Simulation summary

N2O(ads) → NO(ads) + N(ads) on Ru(0001) at a CH2CHCHCH2 precoverage of 2.0 nm⁻² (cell cross-section 1.02 nm^2) was studied in RPBE//rev-vdW-DF2 (remark: not checked against measurements), where its reaction energy (each species adsorbed separately) equals -2.01 eV.